Computed values

Compound & Space group & Method & Result \\
\hline
TiGaP & P-62m & DFT-PBE & density of states within about 0.2 eV of the Fermi level 0.675 states/eV per atom \\
ordered Sn$_{0.5}$Ge$_{0.5}$ & P$\bar{3}$m1, no. 164 & DFT-PBE & density of states within about 0.2 eV of the Fermi level 0.228 states/eV per atom; mean Fermi velocity 4.360 10⁵ m/s \\